Calculated properties

Compound; Space group; System; Method; Remark; Result
ZrSiO₄; I4₁/amd, #141; Hᵢ center, charge +1, C1 symmetry, local vibrational mode: the 2nd highest of 4, a bend or wag of H across its bond to O; r2SCAN meta-GGA; -; "fractional contribution of the defect's hydrogen atom to the kinetic energy of the mode 0.90; mode kinetic energy fraction on O at 1.00 Å from the defect's H 0.05; kinetic energy fraction of the mode localized on a Si atom near the defect 0.02; angle between the c axis and the displacement of the defect H atom 64 °"
substitutional Al on the Si site near the interface of nitrided SiO₂ on 4H-SiC(112̄0); -; 2.1 Å into the 4H-SiC from interface 1; HISS; "one site in one model; shallow levels aren't counted"; "lowest-formation-energy charge state with the Fermi level at the valence band edge of 4H-SiC 0.00 e; equilibrium charge state at EF = EC in 4H-SiC -1 e"
Ni₂Al₃; P3̄m1, #164; vacancy-assisted copper migration, on Ni's site, paired with a vacancy of Ni; RPBE on r²SCAN geometries; "not checked against measurements; activation energies built on it missed their lab check"; "in-plane migration barrier, (001) plane 2.55 eV; upper bound on the migration barrier for three-dimensional diffusion 2.56 eV; highest saddle-point energy for solute jumps, relative to the most stable solute–vacancy pair 1.75 eV"
Pca2₁ ZrO₂ with Y on 6.25% and W on 3.12% of the cation sites; -; stress-free, one quasi-random Zr29Y2WO64 cell; r2SCAN meta-GGA; not checked against measurements; "a-axis length 5.297 angstrom; b-axis lattice parameter 5.085 angstrom; unit-cell dimension along the c axis 5.110 angstrom"
MoBr₄ + SiH₂ → Mo(SiH₂Br)Br₃ (insertion, gas phase); -; -; PW6B95-D3(BJ)//ωB97X-D3(BJ); the same calculation in ωB97M-V missed its lab check on transition metals' reaction enthalpies; enthalpy change of the reaction at 298 K -231.3 kJ/mol
SiF₂(CH₃)₂(ads) on Pt(111); -; -; detailed balance with unit sticking on optB88-vdW//rev-vdW-DF2; the same calculation in rev-vdW-DF2 missed its lab check on binding energies; "base-10 logarithm of the desorption rate constant in s⁻¹ at 200 °C 10.6; base-10 logarithm of the desorption rate constant in s⁻¹ at 300 °C 11.4; base-10 logarithm of the desorption rate constant in s⁻¹ at 400 °C 11.9"
an N dangling bond (backed by three Ga) with S in place of the N near the interface of HfO2 on GaN(0001); -; 1.2 Å into the GaN from interface 2, the N face, (000-1), of GaN against HfO2; HISS; "one site in one model; not checked against measurements"; passivation reaction energy (negative if exothermic) exchanging atoms with orthorhombic S8 and N2 molecules (Fermi level at mid-gap of GaN) -1.21 eV
bare (0001) surface of α-quartz SiO₂, capped by siloxane (Si–O–Si) bridges; -; "etch step (*O)2SiF2 + HF(g) + NH3(g) → (*O)SiF3 + *OH + NH3(g) (HF breaking the Si-O back bond, with NH3 as the proton's relay; once the site has reacted with 2 HF), 1.44 nm² cell"; HSE06-D3(BJ)//r²SCAN+rVV10 with a CCSD(T) cluster correction; "r2SCAN+rVV10 missed its lab check on barriers; a barrierless path may exist; a higher saddle may lie on the way; the saddle covers only a later part of the step; the saddle covers only part of the step"; reverse barrier height measured from the adsorbed product state 0.12 eV